DFT results

crystal; space group; case; method; remark; result
HfZrN2; P-6m2; Ta on the Zr site (TaZr), 1 in 9; PBEsol; -; density of states within about 0.4 eV of the Fermi energy 0.253 states/eV per atom
enargite-type Cu3SbS4; -; -; LDA; -; density of states within about 0.4 eV of the Fermi energy 0.267 states/eV per atom
Hf6CN2; P-31m; -; r2SCAN; -; density of states within about 0.4 eV of the Fermi energy 0.637 states/eV per atom
Sn2GeSi2; Imm2; In substituting for Si (site 4 of 4), 12.5% In; PBEsol; -; density of states within about 0.4 eV of the Fermi energy 0.147 states/eV per atom
Ir4In3Sn3; P2/m; -; r2SCAN; -; density of states within about 0.4 eV of the Fermi energy 0.343 states/eV per atom
Ta2W2Se5Te3; P1; neutral W vacancy (VW) (next to 3 Se and 3 Te), 24-atom cell; v2-sregTM; -; density of states within about 0.4 eV of the Fermi energy 0.377 states/eV per atom
LaScNiP2; P63mc; neutral Ni vacancy (VNi), 30-atom cell; PBEsol; doubtful: the average over energy may be far from the value at the Fermi level itself, and can even change the other way; density of states within about 0.4 eV of the Fermi energy 0.265 states/eV per atom
SrW4O12; Im-3m; neutral H interstitial (H_i), 34-atom cell; PBEsol; doubtful: the cell's symmetry or starting geometry may have kept it from a lower structure; density of states within about 0.4 eV of the Fermi energy 0.206 states/eV per atom
La8SiGe5; I-4; As on the Ge site (AsGe) (site 2 of 2), 1 in 10; PBEsol; -; density of states within about 0.4 eV of the Fermi energy 0.647 states/eV per atom
PuPt2; Fd-3m; Ti on the Pu site (TiPu), 1 in 8; LDA; -; "density of states within about 0.4 eV of the Fermi energy 2.111 states/eV per atom; DOS spin polarization near E_F 75.41 %; net spin magnetization integrated over the cell 36.55 μB; maximum site-projected spin moment 4.905 μB"
HfTiGa2; P4/mmm; -; SCAN+rVV10; -; density of states within about 0.4 eV of the Fermi energy 0.614 states/eV per atom
Zr2TaSe5Te; P1; -; r2SCAN+rVV10; -; density of states within about 0.4 eV of the Fermi energy 0.340 states/eV per atom
IrPt6Pd; P4/mmm; -; AM05; -; density of states within about 0.4 eV of the Fermi energy 1.501 states/eV per atom
MoSi7C8; P3m1; -; GFN1-xTB (tight binding); -; density of states within about 0.4 eV of the Fermi energy 0.193 states/eV per atom
Ca2Pt3PdSi4; C222; neutral Pt vacancy (VPt) (5-fold site), 30-atom cell; optB88-vdW; -; density of states within about 0.4 eV of the Fermi energy 0.439 states/eV per atom
Ca9In4N; P-1; neutral N self-interstitial (N_i), 28-atom cell; r2SCAN; -; density of states within about 0.4 eV of the Fermi energy 0.559 states/eV per atom